Calculated properties

Formula	Case	Theory	Remark	Result
α-cristobalite SiO₂(101) at a single-silanol coverage of 4.9 groups/nm²	etch step (*O)3SiBr + HF(g) → (*O)3SiF + HBr(g) (HF replacing Br), cell area 1.63 nm²	HSE06-D3(BJ)//r2SCAN+rVV10	not checked against measurements	adsorption energy ΔE_ads of the unreacted species (more negative = more strongly bound) -0.52 eV; ΣE(isolated products) − ΣE(isolated reactants) -0.43 eV; ΔE (separated reactants → adsorbed products) -0.76 eV; E_des of the gaseous product 0.33 eV
Si₀.₅Ge₀.₅(100)(2×1) with one H per dimer atom	etch step H2O2(g) → H2O (near the surface, with no covalent bond to it) + O (on its neighbour Si and a further Si), with the surface's Si-Si parted (the first reaction of H2O2 near the Ge-Si back bond of (*Si)2(*SiH)GeH), at a site where one Si atom starts bonded to Si at 2.35, Ge at 2.38, Ge at 2.40, Ge at 2.41 Å, 1.22 nm² cell	r2SCAN+rVV10	not checked against measurements; one random arrangement of the alloy	adsorption energy E_ads prior to reaction, with negative values for exothermic adsorption -0.30 eV; product energy with respect to the separated reactants -5.09 eV
Si(100)-(2×1), with one H on each dimer atom	etch step (*Si)Si(OH)3 + HF(g) → *SiH + SiF(OH)3(g) (HF breaking the last Si-Si back bond; once the site has reacted with 2 H2O), 1.18 nm² cell	rev-vdW-DF2//r2SCAN+rVV10	not checked against measurements	adsorption energy E_ads prior to reaction, with negative values for exothermic adsorption -0.45 eV; energy change of reaction, separated reactants to products after desorption -1.41 eV; ΔE_rxn (separated reactants → adsorbed products, before desorption) -1.79 eV; energy to desorb the gaseous product 0.38 eV
clean a-HfO₂	etch step CF3I(g) → CF3 (on 1 Hf and 1 O) + I (on 1 Hf) (CF3I breaking its C-I bond), 1.19 nm² supercell	r2SCAN+rVV10	not checked against measurements; one patch of a glass that a learned potential made	adsorption energy E_ads prior to reaction, with negative values for exothermic adsorption -0.94 eV; product energy with respect to the separated reactants -2.23 eV
otherwise clean GaN(11-20)	reaction H2(g) + C2H5* → H* + C2H6(g) (exchange with a surface group; the molecule's H atom bonds to the surface group's C atom, and the rest of the molecule stays on the surface) at a surface Ga atom, a neighbouring N bears H, 1.14 nm² cell	rev-vdW-DF2//r2SCAN+rVV10	not checked against measurements	E_ads of the unreacted molecule (negative = bound) -0.10 eV; energy change on going from the separated reactants to the separated products -0.07 eV; ΔE_rxn from the separated reactants to the adsorbed products, prior to desorption -0.36 eV; desorption energy of the volatile product 0.29 eV
fluorinated α-Al₂O₃(0001), θ(F) = 15.3 nm⁻²	ligand transfer F* + Zn(CH3)2 → CH3* + ZnF(CH3), which hands CH3 to a top Al atom (originally bonded to 3 O and 3 F), 1.37 nm² supercell	rev-vdW-DF2//r2SCAN+rVV10	not checked against measurements	adsorption energy E_ads prior to reaction, with negative values for exothermic adsorption -0.24 eV; overall reaction energy for the lowest-energy surface structure found, separated reactants to separated products 1.73 eV
(0001)-oriented GaN with an otherwise H-terminated surface and one Al in place of the nearest top atom of the same kind that is not bound to the reacting site	reaction NH3(g) + CH3* → NH2* + CH4(g) (exchange with a surface group; the molecule's H atom bonds to the surface group's C atom, and the rest of the molecule stays on the surface) at a surface Ga atom, H on 3 of every 4 surface atoms, including a neighbouring Ga, 1.05 nm² slab cell	HSE06-D3(BJ)//r2SCAN+rVV10	not checked against measurements	E_ads of the unreacted molecule (negative = bound) -2.01 eV; energy change on going from the separated reactants to the separated products -0.77 eV; ΔE_rxn from the separated reactants to the adsorbed products, prior to desorption -0.63 eV
clean Si(001)-2×1, with one Sb atom just under the site	reaction PH3(g) → PH2* + H* (dissociative adsorption) at the two atoms of one dimer (bare Si and bare Si), 2.36 nm² cell	rev-vdW-DF2//r2SCAN+rVV10	not checked against measurements	E_ads of the unreacted molecule (negative = bound) -1.09 eV; E_rxn (product vs. separated reactants) -1.92 eV